Computed values

LaYNb2O8 (space group C2), Zr substituting for Nb (site 2 of 2), 10% Zr by DFT (PBEsol) (remark: doubtful: the moment doesn't fit the electron count, so bands are partly filled on this k-mesh) -> total spin moment per cell 0.893 μ_B, max. atomic spin moment ms 0.121 μ_B
tetragonal ordered Mg₀.₅Zn₀.₅O (space group I4₁/amd), neutral Mg-site vacancy, 32 atoms per supercell by r2SCAN meta-GGA (remark: doubtful: the moment doesn't fit the electron count, so bands are partly filled on this k-mesh) -> total spin moment per cell 1.125 μ_B, max. atomic spin moment ms 0.128 μ_B
LiBO2 (space group P21/c), Cl substituting for O (4-fold site), 1 in 16 by SCAN -> total spin moment per cell 1 μ_B, max. atomic spin moment ms 0.277 μ_B
trigonal MoS₃SeW (space group P3m1), Bi substitutional on Se (next to 3 Mo), 1/6 substitution by PBE+D3(BJ) (remark: doubtful) -> total spin moment per cell 0.473 μ_B, max. atomic spin moment ms 0.072 μ_B
β-InSe (space group P63/mmc), Bi substituting for Se, 1 in 16 by DFT-LDA (remark: doubtful) -> total spin moment per cell 0.141 μ_B, max. atomic spin moment ms 0.060 μ_B
GeSb₂Te₄, Ga substitutional on Ge in a sheet, 1/4 substitution by DFT (PBEsol) (remark: doubtful) -> total spin moment per cell 0.190 μ_B, max. atomic spin moment ms 0.028 μ_B
monoclinic Mn₅O₈ (space group C2/m), Mo substitutional on Mn (site 1 of 3), 1/10 substitution by DFT (PBE) -> total spin moment per cell 9 μ_B, max. atomic spin moment ms 3.612 μ_B
tetragonal HLi₄N (space group I4₁/a), C substitutional on N, 1/10 substitution by r2SCAN meta-GGA -> total spin moment per cell 1 μ_B, max. atomic spin moment ms 0.484 μ_B
rhombohedral ordered AlP₀.₄As₀.₆ (space group R3m), Pb substitutional on Al (site 3 of 5), 1/15 substitution by DFT-LDA (remark: doubtful) -> total spin moment per cell 0.211 μ_B, max. atomic spin moment ms 0.046 μ_B
B20 OsSi, Co substitutional on Os, with 25% cobalt by DFT-LDA (remark: doubtful: the moment doesn't fit the electron count, so bands are partly filled on this k-mesh) -> total spin moment per cell 0.842 μ_B, max. atomic spin moment ms 0.469 μ_B
diamond cubic Si, P at a substitutional site, 1/54 substitution by DFT (PBE) (remark: doubtful) -> total spin moment per cell 0.009 μ_B, max. atomic spin moment ms 0.000 μ_B
2H-SSeW, Cl substitutional on S, 1/8 substitution by r2SCAN+rVV10 (remark: doubtful: the moment doesn't fit the electron count, so bands are partly filled on this k-mesh) -> total spin moment per cell 0.625 μ_B, max. atomic spin moment ms 0.169 μ_B
trigonal Br₉Cs₃Sb₂, Pb substitutional on Sb, 1/4 substitution by PBE+D3(BJ) (remark: doubtful: the moment doesn't fit the electron count, so bands are partly filled on this k-mesh) -> total spin moment per cell 0.556 μ_B, max. atomic spin moment ms 0.049 μ_B
cubic BaO₆SrTiZr (space group F-43m), neutral antisite Zr on the Ba sublattice, 40 atoms per supercell by r2SCAN meta-GGA -> total spin moment per cell 2 μ_B, max. atomic spin moment ms 0.898 μ_B
Sr2CaO3 (space group P-3m1), H substituting for O (next to 3 Ca and 3 Sr), under -2.4% of biaxial strain in the (0001) plane ({111} on the underlying cubic axes), 1 in 12 by PBE+D3 (remark: doubtful) -> total spin moment per cell 0.000 μ_B, max. atomic spin moment ms 0.000 μ_B
α-GeTe (space group R3m), neutral Te-on-Ge antisite, 32-atom cell by r2SCAN meta-GGA (remark: doubtful) -> total spin moment per cell 0.248 μ_B, max. atomic spin moment ms 0.062 μ_B
beta-Si3N4 (space group P63/m), neutral Si vacancy, 28-atom cell by DFT (PBEsol) (remark: doubtful: the moment doesn't fit the electron count, so bands are partly filled on this k-mesh) -> total spin moment per cell 3.696 μ_B, max. atomic spin moment ms 0.651 μ_B
trigonal ordered HfS₀.₅Se₁.₅ (space group P3m1), Bi substitutional on S, 1/4 substitution by PBE+D3(BJ) (remark: doubtful) -> total spin moment per cell 0.445 μ_B, max. atomic spin moment ms 0.087 μ_B
orthorhombic ordered Sn₀.₅Si₀.₅O₂ (space group C222₁), neutral Si-site vacancy, 24 atoms per supercell by r2SCAN meta-GGA -> total spin moment per cell 4 μ_B, max. atomic spin moment ms 0.924 μ_B
Al2SbAs (space group P-4m2), Hg substituting for Al, 5% Hg by HSEsol (remark: doubtful) -> total spin moment per cell 1 μ_B
CsKMnH6 (space group F-43m), Cr substituting for Mn, 1 in 4 by DFT-LDA -> total spin moment per cell 11 μ_B, max. atomic spin moment ms 2.856 μ_B
rhombohedral In₃N₇Sc₄ (space group R-3m), Ti substitutional on Sc (site 2 of 2), with 25% titanium by r2SCAN meta-GGA (remark: doubtful) -> total spin moment per cell 0.156 μ_B, max. atomic spin moment ms 0.109 μ_B
rhombohedral Al₂MgS₂Se₂ (space group R-3m), I substitutional on Se, -2.4% biaxial strain in the (0001) plane (indexed on the ordered cell), 12.5% I doping by DFT-LDA (remark: doubtful: the moment doesn't fit the electron count, so bands are partly filled on this k-mesh) -> total spin moment per cell 0.556 μ_B, max. atomic spin moment ms 0.099 μ_B
zincblende AlP (space group F-43m), neutral Al-site vacancy, 54 atoms per supercell by DFT-LDA (remark: doubtful: the moment doesn't fit the electron count, so bands are partly filled on this k-mesh) -> total spin moment per cell 1.25 μ_B, max. atomic spin moment ms 0.207 μ_B
tetragonal BGeLiO₄ (space group I-4), neutral B-site vacancy, 35 atoms per supercell by DFT (PBE) -> total spin moment per cell 2.999 μ_B, max. atomic spin moment ms 0.541 μ_B
ferroelectric LiNbO3 (space group R3c), neutral Nb vacancy, 40-atom cell by DFT (PBE) -> total spin moment per cell 5 μ_B, max. atomic spin moment ms 1.020 μ_B
rhombohedral C₂CaO₆Zn (space group R-3), B substitutional on C, 1/8 substitution by DFT (PBEsol) -> total spin moment per cell 1 μ_B, max. atomic spin moment ms 0.126 μ_B
monoclinic AgF₈FeRb₄ (space group C2/m), neutral antisite Ag on the Rb sublattice (site 1 of 2), 28 atoms per supercell by DFT (PBEsol) (remark: not the ground state; doubtful: the moment doesn't fit the electron count, so bands are partly filled on this k-mesh) -> total spin moment per cell 9.607 μ_B, max. atomic spin moment ms 3.767 μ_B
monoclinic ordered In₀.₂Ga₀.₈As (space group Cm), neutral As-site vacancy (site 2 of 5), 30 atoms per supercell by PBE+rVV10L (remark: doubtful: the moment doesn't fit the electron count, so bands are partly filled on this k-mesh) -> total spin moment per cell 0.778 μ_B, max. atomic spin moment ms 0.064 μ_B
tetragonal SiTiY (space group P4/nmm), neutral H interstitial, 24 atoms per supercell by DFT (PBE) (remark: doubtful) -> total spin moment per cell 1.734 μ_B
monoclinic O₄SiTi (space group C2), N substitutional on O (site 4 of 5), 1/24 substitution by DFT (PBE) -> total spin moment per cell 1.001 μ_B, max. atomic spin moment ms 0.533 μ_B
GaAl5N6 (space group P31m), neutral N vacancy (site 1 of 3), 36-atom cell by DFT (PBEsol) (remark: doubtful: the moment doesn't fit the electron count, so bands are partly filled on this k-mesh) -> total spin moment per cell 0.851 μ_B, max. atomic spin moment ms 0.159 μ_B